Computed values

1. SrCaBi3 (space group No. 15): WC near-Fermi-level density of states (DOS, window half-width ≈ 0.4 eV) 0.422 states/eV per atom
2. Ni2Ga2Al (space group P-3m1): r2SCAN calculated band gap E_g 0.00 eV
3. BaRhNiGa2 (space group I-4m2): HSE06 calculated band gap E_g 0.00 eV
4. MoZr3STe7 (space group No. 156): rVV10 lowest optical-branch frequency at the BZ center (negative for an imaginary mode) 16.81 cm^-1
5. wurtzite-stannite Cu2CdSiS4, at 10 GPa: HSE06 calculated minimum direct energy gap 2.722 eV; vs measured: Cu2CdSiS4 (orthorhombic, Pmn21) at ambient pressure: band gap = 2.45 eV
6. Zr3Te5Se (space group No. 146): vdW-DF-cx formation enthalpy -0.97 eV atom⁻¹
7. Si4GeSn3 (space group P2): AM05 formation enthalpy 0.14 eV atom⁻¹
8. Pb2CdS2Se (space group No. 164): GLLB-SC directional harmonic mean hole mass ⟨1/m_h*⟩⁻¹ 0.529 m_e
9. PbSn4Se5 (space group C2/m): PET-MAD-S 1.6 (machine-learned potential) (remark: without LO-TO splitting) highest-frequency Γ mode without LO–TO splitting 139 cm^-1
10. ScIn2AlN4 (space group No. 65): LDA volume per atom 11.0 Å³/atom
11. ZrMo2O8 (space group Pmn21), +0.8% biaxial strain in the (001) plane: r2SCAN+D3(BJ)-ATM average ε_∞ 3.436, polarization-averaged long-wavelength refractive index 1.854
12. TaAu2Cu (space group No. 123): PBEsol near-Fermi-level density of states (DOS, window half-width ≈ 0.2 eV) 0.496 states/eV per atom, ⟨v_F⟩ 6.801 10⁵ m/s, Voigt–Reuss–Hill shear modulus 55.35 GPa, Young's modulus (Voigt–Reuss–Hill average) 151.4 GPa, C11 241.3 GPa, C12 153.8 GPa